DFT results

Crystal & Symmetry & Case & Method & Remark & Result \\
\hline
TiN(001)/amorphous Ta$_{2}$O$_{5}$/TiN(001) with an excess of 5.2 O atoms nm⁻² & - & O atom (bonded to 2 Ta at 1.86 to 1.92 Å with an angle of 154°; 4.0 Å into the amorphous Ta2O5 from the electrode's outer plane) in a stack & r²SCAN ΔSCF & atoms' shifts narrowly missed their lab check; one small model of the interface; the oxide's binding energies are probably too high & core-level O 1s binding energy (from the Fermi level, calibrated to one measured line) 530.37 eV \\
the reactant complex of the gas-phase abstraction TiCpCl3 + CH3 → TiCpCl2 + CH3Cl & - & doublet & r²SCAN-D4//ωB97X-D3(BJ) & not checked against measurements & enthalpy at 298 K relative to the separated reactants -3.8 kJ/mol \\
amorphous In-Ga-Zn-O (In:Ga:Zn = 2:1:2) & - & Zn atom (bonded to 5 O; 3.84 Å from the defect) at an O vacancy holding one H (charge +1; as H on metal; the missing O was bonded to 1 In, 1 Ga and 1 Zn; nearest metals Ga at 1.8 Å, Zn at 1.9 Å, In at 2.2 Å, In at 3.5 Å and Ga at 3.5 Å) & r²SCAN & such values missed their lab check; a learned potential made the glass & quadrupole coupling C_Q of ⁶⁷Zn 6.4 MHz; field-gradient asymmetry η 0.70 \\
otherwise H-covered Si(001)-2×1 with unrebonded SB steps & - & reaction Ge2H6(g) → Ge2H5* + H* (dissociative adsorption) at two neighbouring atoms of a step's edge (bare Si and bare Si), 4.73 nm² cell & HSE06-D3(BJ)//r²SCAN+rVV10 & not checked against measurements & adsorption energy before reaction (negative if bound) -0.57 eV; reaction energy (from the separated reactants to the product) -2.85 eV \\
Si on Al's site in a stack of amorphous Al$_{2}$O$_{3}$ between Mo(110) electrodes with 6.2 more O per nm² & - & interface 1, 2.9 Å from the electrode's outermost plane, site with 5 O neighbours, 8.9×10¹³ per cm² & PBEsol & one site in one model; includes another atom's leaving its site; includes a wider rearrangement of the stack; not checked against measurements & formation energy at the electrode's Fermi level (against Si and fcc Al) 0.58 eV \\
S atom elimination from NbS$_{2}$ upon gas-phase electron capture to leave the NbS⁻ anion & - & - & B2GP-PLYP-D3(BJ)//ωB97X-D3(BJ) & not checked against measurements; a ground state's spin is unsure & thermochemical threshold energy at 0 K 4.12 eV \\
amorphous GaZnO_x (Ga/Zn = 2/1) & - & O atom (bonded to 3 Ga and 1 Zn; 3.23 Å from the defect) at interstitial H (charge -1; as H on metal; nearest metals Zn at 1.7 Å, Zn at 1.8 Å, Zn at 1.9 Å, Ga at 3.1 Å and Ga at 3.5 Å) & HSE06 on r²SCAN geometries & such values missed their lab check; a learned potential made the glass; usually not the lowest form at this charge; includes a lasting rearrangement of the glass & quadrupole coupling C_Q of ¹⁷O -1.95 MHz \\
InAs & F-43m & Ge on In's site at the antiphase boundary on (110), after sliding sideways from the ideal structure, charge +1 & r²SCAN & not checked against measurements; the reference site may not be converged & segregation energy (on the site nearest the fault plane, negative if bound) -0.402 eV \\
an antiparallel bilayer of WSe2 in AbA CbC stacking & - & sites lettered from the bottom, anions in capitals & optB86b-vdW & not checked against measurements & interlayer shear mode of rigid layers 9.9 cm-1; interlayer breathing mode of rigid layers 23.0 cm-1 \\
the gas-phase reaction CH3CH2SH + Si(OCH3)(OSiH3)3 → CH3OH + Si(OSiH3)3(SCH2CH3) & - & second reactant: a molecular model of a methoxy group; surface modeled: silica & ωB97X-D3(BJ) & - & H-O distance (new bond in the first product) 0.96 Å; H-O Mayer bond order (new bond in the first product) 0.98; Si-S distance (new bond in the second product) 2.11 Å; Si-S Mayer bond order (new bond in the second product) 1.16; Hirshfeld charge on the Si at the reaction site in the second product 0.52 e \\
reaction Ru(C6H6)(chd)* → Ru(chd)* + C6H6* on Ru/Si-terminated CsCl-type RuSi(110) & - & chd: 1,3-cyclohexadiene & rev-vdW-DF2 & this method puts whole depositions too far uphill & reaction energy (each species adsorbed separately) -1.46 eV \\
reaction Al(N(CH3)2)(CH3)* → Al(N(CH3)2)* + CH3* on W(110) & - & - & harmonic transition-state theory on optB88-vdW//rev-vdW-DF2 & the same calculation in rev-vdW-DF2 missed its lab check on barriers & log10 of the forward rate constant in s⁻¹ (200 °C) 5.0; log10 of the forward rate constant in s⁻¹ (300 °C) 6.1; log10 of the forward rate constant in s⁻¹ (400 °C) 6.8; log10 of the backward rate constant in s⁻¹ (300 °C, per site at unit coverages) 6.7 \\
a-Al$_{2}$O$_{3}$ with a surface OH coverage of 7.2 per nm² & - & reaction O-H* + Mo(NtBu)2(NMe2)2 → O-Mo(NtBu)2(NMe2)* + HNMe2 (Mo(NtBu)2(NMe2)2 = bis(tert-butylimido)bis(dimethylamido)molybdenum) at a full inhibitor layer of bis(dimethylamino)dimethylsilane (bound by SiMe2(NMe2)2 + H* → SiC4H12N* + C2H7N; 1.8 per nm²), 1.11 nm² supercell, gas pressure 10 Pa & transition-state theory on r²SCAN+rVV10 & not checked against measurements; an unconfirmed saddle; one patch of a glass that a learned potential made; the slab has a lower form; with estimated vibrations & log10 of the reverse rate constant in s⁻¹ (250 °C) 9.5; log10 of the reaction probability per collision (250 °C) -15.6 \\
amorphous InGaZnO4 (cooled at 3 K/ps) & - & O atom (bonded to 3 In and 1 Ga; 3.09 Å from the defect) at an O vacancy (charge +2; the missing O was bonded to 1 In and 2 Ga; nearest metals Ga at 2.4 Å, Zn at 2.7 Å, Ga at 2.7 Å, In at 2.8 Å and Zn at 2.8 Å) & r²SCAN & such values missed their lab check; a learned potential made the glass & quadrupole coupling C_Q of ¹⁷O -3.61 MHz; field-gradient asymmetry η 0.86 \\
electron-induced heterolytic cleavage CHF$_{2}$CHF$_{2}$ → CHF$_{2}$CHF⁺ + F⁻ in the gas phase & - & parent molecule: 1,1,2,2-tetrafluoroethane & CCSD(T)//ωB97X-D3(BJ) & not checked against measurements & thermochemical threshold energy at 0 K 11.01 eV \\
atomic H adsorbed on Ru(0001), with a full layer of H in fcc hollows & - & at an adsorbate coverage of 0.99 per square nanometre & r²SCAN+rVV10 & - & net Bader charge on the adsorbate -0.06 e; work function change on adsorption -0.06 eV; magnitude of the adsorbate's Hirshfeld spin moment 0.00 μB \\
the gas-phase dissociative electron attachment e⁻ + Mo(O)HCl → MoOCl⁻ + H & - & - & CCSD(T)//ωB97X-D3(BJ) & not checked against measurements; some of this molecule's thresholds have a large triples correction; a ground state's spin is unsure & thermochemical threshold energy at 0 K 1.39 eV \\
rock-salt titanium carbide & - & vanadium on the Ti site & PBEsol & not checked against measurements & isotropic principal value of the elastic dipole (positive if it expands the crystal) -4.5 eV \\
reaction CHCHCHCCH* → CHCHCH* + CHC* on Si-terminated MnP-type RhSi(011) (axes b < a < c) & - & - & rev-vdW-DF2 & - & C-C distance in the transition state (breaking bond) 2.19 Å; magnitude of the transition state's imaginary frequency (rigid slab) 371 cm-1; net Bader charge on the adsorbate in the transition state -2.00 e; zero-point correction to the forward barrier -0.09 eV \\
amorphous GaZnO_x (Ga/Zn = 5/1) & - & O atom (bonded to 2 Ga and 1 Zn; 2.77 Å from the defect) at an O vacancy (charge +2; the missing O was bonded to 3 Ga; nearest metals Ga at 2.3 Å, Ga at 2.3 Å, Ga at 2.6 Å, Ga at 2.8 Å and Ga at 3.5 Å) & r²SCAN & such values missed their lab check; a learned potential made the glass & quadrupole coupling C_Q of ¹⁷O 5.26 MHz; field-gradient asymmetry η 0.18 \\
Ge(100)-(2×1):Cl with one Cl per dimer atom & - & etch step (*Ge)2(*GeCl)GeCl + HF(g) → (*Ge)2(*GeCl)GeF + HCl(g) (HF replacing Cl), 1.28 nm² supercell & HSE06-D3(BJ)//r²SCAN+rVV10 & its k-points omit Γ, so the gap may be too wide & calculated gap of the thin slab with its surface states (before the step) 1.69 eV; highest occupied level of the slab (before the step, relative to vacuum) -6.68 eV; lowest unoccupied level of the slab (before the step, relative to vacuum) -5.00 eV; calculated gap of the thin slab with its surface states (at the transition state) 1.66 eV; calculated gap of the thin slab with its surface states (after the step, with any gaseous product gone) 1.69 eV; highest occupied level of the slab (after the step, with any gaseous product gone, relative to vacuum) -6.76 eV \\
Si3N4 & - & recoiling N atom, β-Si3N4 structure, on a threefold axis, bonded to 3 Si, 182-atom cell at 0 K, kicked along [0.03 -0.27 0.24 1], 41° from pointing at a bonded neighbour, on a line that passes 0.9 Å from the N atom 2.7 Å ahead, one trajectory after a recoil of 17.2 eV & r²SCAN molecular dynamics & - & potential energy over the perfect crystal's (at 293.1 fs) 11.02 eV \\
H-terminated Si$_{0.5}$Ge$_{0.5}$(100)-(2×1) with one H per dimer atom & - & etch step (*Si)Si(OH)3 + H2O(g) + H2O(g) → *SiH + H2O(g) + Si(OH)4(g) (H2O breaking the last Si-Si back bond, with a second H2O as the proton's relay; once the site has reacted with 2 H2O), before its 2.36 Å bond breaks, the reacting Si has bonded neighbors O at 1.63, 1.64, 1.65 Å and Si at 2.36 Å, simulation cell area 1.22 nm² & rev-vdW-DF2//r²SCAN+rVV10 & not checked against measurements; one random arrangement of the alloy & co-adsorption energy of both molecules before reaction (negative if bound) -0.98 eV \\
amorphous GaZnO_x (Ga/Zn = 1/1) & - & O atom (bonded to 2 Ga and 1 Zn; 1.76 Å from the defect) at interstitial H (charge -1; as a hydroxyl; nearest metals Ga at 2.4 Å, Ga at 2.5 Å, Zn at 2.5 Å, Ga at 2.7 Å and Ga at 2.9 Å) & LAK on r²SCAN geometries & such values missed their lab check; a learned potential made the glass; metals trap two of the electrons, and in HSE06 such forms are almost never as stable as charge +1; includes a lasting rearrangement of the glass & quadrupole coupling C_Q of ¹⁷O -3.50 MHz \\